DFT results

crystal  symmetry  system  method  remark  surface energy per unit area [J/m^2]
monoclinic Pb₆S₅Te  #10  (110)-oriented surface, slab thickness = 11.0 Å  DFT-LDA  -  0.5
TaWMo2  Immm  (010) surface, 4.5 Å film  PET-OMat-S (machine-learned potential)  -  2.8
hexagonal Ca₂Pd₆Sb₃  #189  (101̄0)-oriented surface, slab thickness = 13.2 Å  DFT (PBEsol)  -  0.7
hexagonal GdNiAl  #189  (101̄0)-oriented surface, slab thickness = 5.9 Å  r2SCAN meta-GGA  -  1.5
orthorhombic NbCoGe  #62  (001)-oriented surface, slab thickness = 14.2 Å  vdW-DF3-opt2  doubtful: it includes the strain energy of another functional's geometry  3.0
Zr3Ir  I-42m  (101) surface, 12.5 Å film  r2SCAN meta-GGA  -  1.8
orthorhombic LaNi₂SbN  #63  (100)-oriented surface, slab thickness = 5.6 Å  HSE06 hybrid DFT  doubtful: it includes the strain energy of another functional's geometry  1.4
hexagonal Y₃Ni₂AuIn₃  #189  (101̄0)-oriented surface, slab thickness = 6.5 Å  DFT (PBEsol)  -  1.5
triclinic Pd₅Au₄Ag₂  #2  (010)-oriented surface, slab thickness = 4.8 Å  EAM (force field)  -  1.4
trigonal Ag₅Al  #164  (112̄0)-oriented surface, slab thickness = 8.7 Å  rev-vdW-DF2  doubtful: it includes the strain energy of another functional's geometry  1.2
monoclinic Sc₂Ge₂Te₅  #8  (010)-oriented surface, slab thickness = 8.8 Å  DFT (PBEsol)  -  0.3
hexagonal GdCuCd  #189  (101̄0)-oriented surface, slab thickness = 19.2 Å  HSE03  doubtful: it includes the strain energy of another functional's geometry  1.3